Computed values

| Crystal | Space group | System | Functional | Remark | Result |
|---|---|---|---|---|---|
| non-defect Al-O bond near the interface of a-SiO₂ covered by a-Al₂O₃ | - | 0.6 Å into the amorphous Al2O3 from interface 1, total charge 0, reaction: Al-O + H2 → Al-H + H-O | RPBE + transition-state theory with a kT/h prefactor | one path at one site in one model; not checked against measurements | base-10 logarithm of the zero-point-corrected forward rate in s⁻¹ at 125 °C -11.9; base-10 logarithm of the zero-point-corrected forward rate in s⁻¹ at 400 °C -1.5; decadic logarithm of the ZPVE-corrected rate constant of the reverse reaction in s⁻¹ at 125 °C 3.8; decadic logarithm of the ZPVE-corrected rate constant of the reverse reaction in s⁻¹ at 400 °C 7.8 |
| baddeleyite-type hafnium dioxide | - | Hᵢ–C_O center, O site with Hf coordination number 3 and average bond distance 2.08 Å, supercell moment 1 μB for charge +2, 0 μB for charge +1 | DD-r²SCAN + one-dimensional multiphonon theory with HSE06 coupling | it has rearranged away from the named sites; one charge is never the lowest (negative U); the host also self-traps holes; such values missed their lab check badly, and real capture can be far faster | direct multiphonon hole capture cross-section at 300 K, charge state +1 1.3e-24 cm² |
| I⁻ + NiI⁺ ion-pair channel of gas-phase NiI₂ under electron impact | - | - | PBE0-D3(BJ)//ωB97X-D3(BJ) | not checked against measurements; a ground state's spin is unsure | thermochemical threshold E_th(0 K) 8.01 eV |
| reactant complex (RC) for the ligand-exchange reaction RhCl(CO)₂ + AlH(CH₃)₂ → RhH(CO)₂ + Al(CH₃)₂Cl in the gas phase | - | singlet state | r²SCAN-D4//ωB97X-D3(BJ) | not checked against measurements | enthalpy change from the free reactants at 298 K -166.7 kJ mol⁻¹ |
| Al(CH₃CH(CH₂)CH₃)Cl₂(ad) dissociation to Al(CH₃CH(CH₂)CH₃)Cl(ad) + Cl(ad) over RuAl(100) (Al termination) | - | - | optB88-vdW//rev-vdW-DF2 | this method puts whole depositions too far uphill | Δ_rE for separately adsorbed species 0.47 eV |
| Si₀.₅Ge₀.₅(100)-(2×1) with its dimer atoms each bearing one H | - | etch step (*Ge)(*GeH)(*Si)SiH + H2O(g) + H2O(g) → (*Ge)(*GeH)(*Si)Si(OH) + H2(g) + H2O(g) (H2O replacing H, with a second H2O as the proton's relay), four-coordinate silicon site, initial bond distances 1.49 Å to hydrogen, 2.36 Å to silicon, 2.40 and 2.45 Å to germanium, 1.22 nm² cell | ωB97M-V//r²SCAN+rVV10 with a CCSD(T) cluster correction | not checked against measurements; one random arrangement of the alloy | co-adsorption energy of both molecules before reaction (negative if bound) -0.64 eV; reaction energy ΔE = E(separated products) − E(separated reactants) -0.55 eV; reaction energy from the separated reactants to the adsorbed products, before desorption -1.06 eV; energy to desorb both gaseous products 0.51 eV |
| Pca2₁ ZrO₂ with 6.25% Y on cation sites and 3.12% F on anion sites | - | cell and ions relaxed to zero stress, single Zr₃₀Y₂O₆₂F₂ SQS cell | r²SCAN+rVV10 | - | ECN of Y 6.9; mean bond length around Y 2.255 Å; ECN of Zr 6.7; mean bond length around Zr 2.147 Å; ECN of O 3.4; mean bond length around O 2.149 Å |
| NiSi2 | Fm-3m | free-standing 4.04 nm thick (111) film, 39 atomic layers, both faces Si-terminated and cut 0.78 Å above the next Ni layer | PBEsol on rescaled r²SCAN geometries | not checked against measurements | energy ΔE above the bulk crystalline phase (T = 0 K) 0.050 eV/atom; effective surface energy γ_eff at 0 K (excess energy per nominal area) 1.23 J m-2 |
| indium(III) phosphide (InP) | No. 216 | under [210] uniaxial tensile stress | PBEsol | - | true stress at 15% tensile strain 9.74 GPa; true stress at 17.5% tensile strain 10.7 GPa; true stress at 20% tensile strain 11.2 GPa; true stress at 21% tensile strain 11.3 GPa; true stress at 22.5% tensile strain 11.3 GPa |
| amorphous In-Ga-Zn oxide (In:Ga:Zn = 1:2:1) | - | Ga atom (neighbours O at 1.81, 1.81 and 1.85 Å; H at 1.71 Å; nearest metal Ga at 3.09 Å; 1.71 Å from the defect) at interstitial H (charge 0; as H on metal; nearest metals Ga at 1.7 Å, Ga at 2.7 Å, In at 2.9 Å, Ga at 3.0 Å and Ga at 3.1 Å) | LAK on r²SCAN geometries | a learned potential made the glass; this form is never the stable one in HSE06 | site-projected s spin magnetisation (PAW sphere) -0.013 electrons; atomic p spin population (PAW sphere) 0.035 electrons; d-orbital spin population in the atom's PAW sphere 0.033 electrons |
| polar orthorhombic (Pca21) Hf0.5Zr0.5O2 with S on 6.25% of the anion sites | - | cell and ions relaxed to zero stress, single Hf₁₆Zr₁₆O₆₀S₄ SQS cell | r2SCAN | - | orientationally averaged static dielectric constant, clamped cell 26.3; ε_aa(0) at fixed strain, a being the long axis 22.9; static dielectric tensor component ε_22 at constant strain 26.1; static dielectric constant along the polar c axis at fixed strain 29.9 |
| neutral P atom interacting with a neutral Cd atom in vacuum | - | lowest electronic state found, positive when Cd carries the partial positive charge | scalar-relativistic r²SCAN | - | dipole moment at a separation of 2 Å 3.65 D; dipole moment at a separation of 2.2 Å 0.44 D; dipole moment at a separation of 2.4 Å 0.72 D; dipole moment at a separation of 2.6 Å 0.94 D |
| [MoO(O₂)₃]²⁻ anion in water | - | roughly pentagonal bipyramidal, singlet, ligand bound by 6 O; ligand, in any protonation state: peroxide | B3LYP-D4/C-PCM with no outer waters | - | zero point energy E_ZP 49.9 kJ mol⁻¹; coordination number of the Mo center 7 |
| the Σ11 (332)[1-10] symmetric tilt grain boundary in CsCl-type NiAl | - | - | r2SCAN | - | minimum Al–Al separation 2.80 Å; shortest aluminum-nickel distance 2.35 Å; minimum Ni–Ni separation 2.45 Å |
| elemental silver (Ag) | No. 225 | free-standing (111) slab, 4.03 nm thick,, number of atomic layers N = 17 | RPBE on rescaled r²SCAN geometries | not checked against measurements | energy ΔE above the bulk crystalline phase (T = 0 K) 0.031 eV/atom; effective surface energy γ_eff at 0 K (excess energy per nominal area) 0.54 J m-2 |
| GaN:O (P63mc, [O] = 2.7×10²¹ cm⁻³, 6.25% of N sites) | - | regularly spaced neutral dopants, constrained to the pristine r2SCAN cell, no SO coupling | LAK on r²SCAN geometries | the same calculation in HSE06 missed its lab check | calculated bandgap shift upon doping, measured between the host-like band edges -0.348 eV |
| Hacac/Pt(111) | - | Hacac: acetylacetone (enol) | rev-vdW-DF2 | this method missed its lab check | adsorption energy ΔE_ads (exothermic negative) -1.22 eV; ΔE_form with CH₄, H₂O and H₂ gases as the energy reference 4.08 eV |
| missing O atom near the interface of an Al₂O₃ film on GaN(0001) | - | 0.8 Å into the amorphous Al2O3 from interface 1, the Ga face, (0001), of GaN against Al2O3, at a site bonded to 2 Al + 1 Ga, Fermi level at the VBM of GaN, against O2 molecules | HSE06 | one site in one model; not checked against measurements | formation energy for a defect charge of +1 3.34 eV; formation energy for a defect charge of 0 5.16 eV |
| sigma-5 (310)[001] symmetric tilt grain boundary in fcc Rh with O impurity | - | Γ = 1/0.91 atoms/nm² | RPBE | the same calculation in r2SCAN missed its lab check | segregation energy at the most stable site, relative to an interstitial site in bulk Rh (negative = favorable segregation) -1.27 eV |
| P in place of one Ir atom 0.6 Å below the Si-terminated IrSi(011) surface | - | axes b < a < c, P relaxes off the site | RPBE on rescaled rev-vdW-DF2 geometries | the same calculation in rev-vdW-DF2 missed its lab check on pure metals; reference state: a whole plane shifted sideways, so it may depend on the slab's size | E_seg (vs. equivalent site 3.5 Å deep, negative when this site is preferred) -0.95 eV |
| interstitial O at the (211) twin grain boundary in C11b WSi₂ | - | Γ = 1/0.85 atoms/nm² | PBEsol | not checked against measurements | segregation energy at the most stable site, relative to an interstitial site in bulk WSi₂ (negative = favourable) -1.83 eV |
| elemental silicon (Si) | No. 227 | [100] compression with full transverse and shear relaxation | r2SCAN | - | true compressive stress at 0.8% compression 1.07 GPa; true compressive stress at 2% compression 2.65 GPa; true compressive stress at 4% compression 5.14 GPa; true compressive stress at 6% compression 7.40 GPa; true compressive stress at 8% compression 9.29 GPa; true compressive stress at 10% compression 10.8 GPa |
| layered hexagonal GaN doped with 25 cat% La, held flat | - | cell and ions relaxed to zero stress, single Ga₃₆La₁₂N₄₈ SQS cell | r²SCAN+rVV10 | - | volume per cation site 27.31 Å^3; c/a 1.447 |
| clean (100) surface of TiN | - | reaction PhNMe2 → C8H10N* + H* (by C-H scission, with the H going to the surface's N; PhNMe2 = N,N-dimethylaniline), 1.16 nm² supercell | r²SCAN+rVV10 | - | product-state length of the newly formed H–N bond 1.03 Å |
| a-In-Ga-O (cation ratio In:Ga = 1:5) | - | Ga atom (bonded to 4 O at 1.80 to 1.88 Å) (the higher in coupling of 2 such), no defects, quench #1 | r2SCAN | such values missed their lab check; a learned potential made the glass | C_Q(⁷¹Ga) -16.0 MHz; asymmetry η_Q of the quadrupole coupling tensor 0.71 |
| gas-phase dissociative electron attachment e⁻ + Mo(OEt) → Mo⁻ + OEt | - | - | CCSD(T)//ωB97X-D3(BJ) | not checked against measurements; a structure keeps a stray imaginary mode | thermochemical threshold E_th(0 K) 2.36 eV |
| bixbyite indium sesquioxide | No. 206 | Sc_In, C2 site of the In sublattice, no net charge | HSE06 (partly with r²SCAN force constants) + T-matrix and Boltzmann transport | the same calculation in r2SCAN missed its lab check | defect concentration for a 10% reduction in lattice thermal conductivity at 300 K 4.4e+20 per cm³ |
| gaseous C2Cl4 | - | name: tetrachloroethylene | PBE0-D3(BJ)//ωB97X-D3(BJ) | - | vertical ionization energy 9.22 eV; adiabatic ionization potential 8.93 eV |
| aqueous-phase ligand substitution [Ag(H₂O)₅]⁺ + I⁻ → [AgI(H₂O)] + 4 H₂O | - | - | PBE0-D3(BJ)/SMD//B3LYP-D4 with no outer waters | the same calculation in ωB97M-V/SMD missed its lab check; the method's mean absolute error on like measurements is 8.8 log units; a structure keeps a stray imaginary mode | log K for binding at 25 °C 15.7 |
| gas-phase reaction Si(OMe)3(StBu) → Si(OMe)3(SH) + Me2C=CH2 | - | - | PBE0-D3(BJ) | not checked against measurements | reaction enthalpy at 298 K 83.1 kJ mol⁻¹; reaction entropy at 298 K and 1 bar 195 J/(mol K) |
| hydrolysis of the Si–N bond in the silicon nitride cluster model Si(NH₂)₂(OH)-NHSiH₃ by water in aqueous solution | - | model with 3 extra explicit waters, reacting associatively in pure water | r²SCAN-D4/SMD//B3LYP-D4 | this method missed its lab check | Gibbs free energy of the fourth intermediate (adduct) relative to the separated reactants at 25 °C 3.0 kJ mol⁻¹; ΔG of TS5 (Si–N cleavage) vs. separated reactants at 25 °C 8.7 kJ mol⁻¹; Gibbs energy ΔG of the post-reactive complex relative to the reactants at infinite separation (25 °C) -52.7 kJ mol⁻¹ |
| second intermediate in the aqueous cleavage of the Sn-O bond of Sn(OH)3-OSn(OH)2CH3 (a cluster model of a tin-oxo resist) by H2O2 (keeping its O-O bond) | - | 3 further explicit waters, etchant at 1 mol/L, a path on which the metal first binds the new group; at this point: with the bond whole and a new group other than water on the metal | B3LYP-D4/C-PCM | - | internuclear distance of the scissile Sn–O bond to the leaving group 2.229 Å |